{"formula": "trigonal CoGa₅(BO₃)₆", "sg": "P321, no. 150", "xc": "DFT (r2SCAN)", "volume [Å³ per atom]": 8}
{"formula": "trigonal CsNiCu₅AlGe₂", "sg": "P3m1, no. 156", "xc": "DFT (r2SCAN)", "volume [Å³ per atom]": 18}